First-principles data

According to r2SCAN, orthorhombic Mg2Pb3Se3TeS (Imm2) has an average volume per atom of 26.8 A^3/atom.
According to PBEsol, the (010) surface of CuInS2 (Pna21) (7.7 Å film) has an E_vac − E_VBM of 5.19 eV. In experiments on CuInS2 (I-42d), the ionisation energy is 5.05 eV.
According to r²SCAN+D3(BJ), the (100) face of tetragonal Mg2ScZn (I4/mmm) (film 11.3 angstroms in thickness) (remark: doubtful: it includes the strain energy of another functional's geometry) has a surface energy σ of 1.35 J/m2.
At the r2SCAN level, a (001)-oriented film of Nb2VC2 (thickness ≈ 11 Å, indices referred to the ordered cell, Cr substituted for the outermost V) shows a DOS within ~0.2 eV of EF of 0.477 states/eV per atom, a spin polarisation of the electronic states near the Fermi level of 26.56 % and a max. atomic spin moment ms of 2.864 μ_B.
According to PBEsol+DMFT, 1T-VSe2 has a largest persistent d-electron local moment in the paramagnet of 0.626 μ_B and a maximum instantaneous local moment of a d shell of 1.930 μ_B.
According to r2SCAN, Cd at the Cu position in stannite-type Cu2HgSnS4 (25% Cd-doped) has a unit-cell parameter a of 5.708 Å, a c-axis lattice parameter of 11.16 Å, a mean distance between the dopant and its 4 nearest neighbours of 2.551 Å and a change in average atomic volume of 6.501 %.
At the r²SCAN+SOC level, a neutral Sc-on-Pt antisite in ScPt2Zn (I4/mmm) (32-atom cell) shows a DOS within ~0.4 eV of EF of 0.354 states/eV per atom.
According to r2SCAN, cubic PtPdNi4 (F-43m) has a unit-cell parameter a of 6.621 Å.
At the PBEsol level, the (100) face of tetragonal Ir3RhIn4 (I4/mmm) (film 4.6 angstroms in thickness) shows a calculated band gap of 0.00 eV.
According to HSE06, hexagonal Ti3AsSe3 (P63/m) has a calculated band gap of 0.00 eV.
According to LDA, the (11-20) face of rhombohedral BaAu3Si (R3m) (film 6.8 angstroms in thickness) (remark: doubtful: the cells may differ in a second way, such as a distortion that only some of them made, so their differences needn't come from the stated change) has a workfunction of 3.52 eV.
At the GAM level, the neutral C self-interstitial in monoclinic Zr8C3N2 (C2/m) (relative to the pure elements, supercell of 26 atoms) (remark: doubtful: it includes the strain energy of another functional's geometry) shows a ΔEf of -0.68 eV.
At the MS-B86bl level, Cu substituting for Pd in VPd2Ag (P4/mmm) (1 in 16) (remark: doubtful: it includes the strain energy of another functional's geometry) shows a substitutional energy of 0.58 eV.
According to r²SCAN+D3(BJ)-ATM, Pd substituting for In in delafossite AgInO2 (R-3m) (1 in 7) has a total spin magnetic moment of the cell of 0.926 μ_B and a max. atomic spin moment ms of 0.581 μ_B.
At the PET-MAD-S 1.6 (machine-learned potential) level, tetragonal PdPtSn4 (P4/mmm) shows an elastic-constant Debye temperature TD of 175.6 K.
At the r²SCAN+D3(BJ) level, the (11-20) face of hexagonal Nb4AlC2As (P-6m2) (film 6.4 angstroms in thickness) shows a surface energy σ of 2.81 J/m2.
According to r²SCAN-L, a neutral N-site vacancy in trigonal Zr6CN (P-31c) (relative to the pure elements, supercell of 32 atoms) (remark: doubtful: it includes the strain energy of another functional's geometry) has a ΔEf of 4.07 eV.
According to PBEsol, Co substituting for Rh (site 2 of 2) in Ru3Rh (P-6m2) (16.7% Co) has a DOS within ~0.4 eV of EF of 0.955 states/eV per atom, a spin polarisation of the electronic states near the Fermi level of 0.65 % and a max. atomic spin moment ms of 1.065 μ_B.
According to r2SCAN, a neutral La-site vacancy in tetragonal La2Ir2Pt2P3 (I-4m2) (36-atom simulation cell) has a DOS within ~0.4 eV of EF of 0.291 states/eV per atom.
According to BLYP, orthorhombic Sc2ZnAl3 (Pmm2) (remark: doubtful) has a DOS within ~0.4 eV of EF of 0.555 states/eV per atom.
According to HISS, Fe substituting for Cu in triclinic CuWO4 (P-1) (1 in 4) (remark: not the ground state) has a calculated energy gap between occupied and unoccupied states of 2.386 eV, a total spin magnetic moment of the cell of 7 μ_B and a max. atomic spin moment ms of 3.560 μ_B.
At the PBEsol level, the (100) surface of Zr4PtCu (I422) (6.6 Å film) shows a calculated band gap of 0.00 eV.
According to PBEsol, Ti3Nb2C4 (C2/m) has a calculated band gap of 0.00 eV.
At the MS2 level, InGa4AlAs2N4 (P1) (remark: doubtful: it includes the strain energy of another functional's geometry) shows a ΔH_mix relative to InGa4AlN6 (P3) and InGa4AlAs6 (P3) of 116.0 meV/atom.
At the r2SCAN level, orthorhombic Rb2Sr4Bi2O9F (Pmmm) (middle one of the dopant pairs) (remark: doubtful: the cell's symmetry or starting geometry may have kept it from a lower structure) shows a calculated energy gap between occupied and unoccupied states of 0.000 eV.
At the r2SCAN level, a neutral Hf-site vacancy in tetragonal HfTi4C5 (I4/m) (relative to the pure elements, supercell of 40 atoms) shows a ΔEf of 9.27 eV.
According to HSE06+D3(BJ), a 2D slab of monoclinic Hf2ZrTaS8 (C2/m) (2L) has a calculated band gap of 0.00 eV.
According to LDA, the (010) surface of Sn6S2SeTe3 (C2/m) (6.4 Å film) has a workfunction of 4.44 eV.
At the LDA level, the (110) face of monoclinic NbW4 (C2/m) (film 12.7 angstroms in thickness) shows a DOS within ~0.2 eV of EF of 0.660 states/eV per atom.
According to HSE06, a (0001)-oriented film of TaRu3 (t ≈ 9 Å, outermost Ru atoms replaced with Rh) has a calculated band gap of 0.00 eV.
At the PBEsol level, Zr at the Gd position in hexagonal GdNiAl (P-62m) (on 1 of 9 sublattice sites) shows a DOS within ~0.4 eV of EF of 0.736 states/eV per atom, a spin polarisation of the electronic states near the Fermi level of 0.32 %, a total spin magnetic moment of the cell of 57.23 μ_B and a max. atomic spin moment ms of 7.000 μ_B.
According to PBEsol, vanadium at the In position in hexagonal Ni3In (16.7% V-doped) has a unit-cell parameter a of 5.201 Å, a c-axis lattice parameter of 4.162 Å, a mean distance between the dopant and its 12 nearest neighbours of 2.524 Å and a change in average atomic volume of -2.530 %.